Crystal & Space group & Case & Theory & Remark & Result & expt. \\
\hline
CaH$_{2}$O$_{2}$ & - & 2D sheet, same cell size and shape as CdH$_{2}$O$_{2}$ & LDA+U & - & average electron effective mass 0.72 m₀ & - \\
Ga$_{3}$SeS$_{2}$ & #12 & (010)-plane biaxial strain: +1.6%, cell clamped out of plane & PBE+D3(BJ) & - & harmonic mean of the directional hole effective masses 0.355 m₀; E$_{strain}$ 2.674 meV per atom; mean in-plane stress (negative in compression) 1.133 GPa & - \\
SnZn$_{2}$GeO$_{6}$ & #146 & (0001) plane strained biaxially by +0.75% & DFT (PBEsol) & - & harmonic mean of the directional hole effective masses 2.463 m₀ & - \\
Fe$_{2}$BaP$_{2}$I$_{2}$ & #71 & +1% axial strain along [100] at fixed cross-section & MACE-MPA-0 (machine-learned potential) & doubtful: it relaxed to a cell whose proportions differ from the given one's by over 8% & E$_{strain}$ 0.605 meV per atom; longitudinal stress in uniaxial tension (+) or compression (−) 0.607 GPa & - \\
VOCl$_{3}$ & #136 & at 1.5 GPa & r²SCAN+D3(BJ) & - & lattice parameter along the a axis 10.33 angstrom; c lattice constant 3.546 angstrom; density ρ 3.040 g/cm^3; average nearest-neighbor distance ⟨d$_{NN}$⟩ 2.062 angstrom; mean bond length between the V site and its 2 nearest neighbours 1.779 angstrom & - \\
Re2VS4Se2 & - & sheet & DFT (PBEsol) & doubtful & electron work function 4.06 eV & - \\
TiCr2Si6 & C222 & - & DFT (PBE) & - & lattice parameter along the a axis 4.578 angstrom; b-axis length 7.846 angstrom; c lattice constant 6.343 angstrom; density ρ 4.670 g/cm^3; average nearest-neighbor distance ⟨d$_{NN}$⟩ 2.472 angstrom & - \\
Tl$_{2}$Ru & #141 & - & DFT (PBEsol) & - & electronic density of states near the Fermi level (within about 0.2 eV) 0.674 states/eV per atom & - \\
villiaumite (sodium fluoride) & - & at 8 GPa & r2SCAN meta-GGA & - & melting temperature 1874 K & NaF (NaCl type, Fm-3m) at ambient pressure: melting point 1261 K \\
GaLiSSe & #164 & - & PBE+D3(BJ) & doubtful: the cell's symmetry or starting geometry may have kept it from a lower structure & enthalpy of formation -0.26 eV per atom & - \\
TiN (titanium(III) nitride) & - & - & DFT (PBE) & - & electronic density of states near the Fermi level (within about 0.2 eV) 0.426 states/eV per atom; average Fermi velocity 6.998 10⁵ m/s & - \\
SrBaHf2O6 & P4/mmm & on the lattice of SrPbHf2O6 & SevenNet-l3i5 (machine-learned potential) & - & C44 83.51 GPa; Poisson's ratio (Hill) 0.256; longitudinal sound speed in the polycrystalline material 6.227 km s⁻¹; polycrystalline shear wave velocity 3.567 km s⁻¹; θ$_{D}$^el 486.3 K & - \\
MoZrTaSe₆ & - & 2D slab & DFT (PBE) & - & electron spin polarization in an energy window around E$_{F}$ -6.73 %; highest spin moment of any atom 0.768 μB & - \\
CuCdO$_{2}$ & #123 & - & CHGNet 0.3.0 (machine-learned potential) & - & cell volume per atom 11.8 Å^3/atom & - \\
NbTiGeSi$_{3}$ & #5 & - & SevenNet-0 (machine-learned potential) & - & Hill-averaged shear modulus G$_{H}$ 57.18 GPa; VRH-averaged elastic modulus E 151.0 GPa & - \\
TaGaC$_{2}$ & #186 & - & DFT (PBE) & without LO-TO splitting & highest Γ-point phonon frequency 793 cm^-1 & - \\
GeC4Si3 & P3m1 & - & DFT (PBE) & - & cell volume per atom 11.2 Å^3/atom & - \\
Sn$_{2}$CdMgSe$_{4}$ & #65 & [001] axis strained uniaxially by -1.6% & DFT (PBE) & - & lattice parameter along the a axis 8.371 angstrom; b-axis length 11.72 angstrom; c lattice constant 4.079 angstrom; density ρ 5.724 g/cm^3; average nearest-neighbor distance ⟨d$_{NN}$⟩ 2.896 angstrom; minimum first-shell distance around Mg 2.866 angstrom & - \\
TaTiSi2 & Cmmm & - & r2SCAN meta-GGA & - & enthalpy of formation -0.37 eV per atom & - \\
cubic NbSrO$_{3}$ & - & [110] axis strained uniaxially by -1% & r2SCAN meta-GGA & - & electronic density of states near the Fermi level (within about 0.2 eV) 0.247 states/eV per atom & - \\
LiAgCl2 & R-3m & - & PET-MAD-S 1.6 (machine-learned potential) & - & lowest zone-centre optic mode frequency (negative when imaginary) 83.95 cm^-1 & - \\
RbGa3 & I-4m2 & +1.2% biaxial strain in the (100) plane & SevenNet-0+D3(BJ) (machine-learned potential) & - & E$_{strain}$ 1.012 meV per atom; mean in-plane stress (negative in compression) 0.536 GPa & - \\
NiSiN2 & P3m1 & - & DFT (PBEsol) & - & D(E$_{F}$) 0.603 states/eV per atom; average Fermi velocity 2.551 10⁵ m/s & - \\
Hf1 Nb1 O4 & Cmmm & at 8 GPa & LDA+U & - & electronic density of states near the Fermi level (within about 0.2 eV) 0.469 states/eV per atom & - \\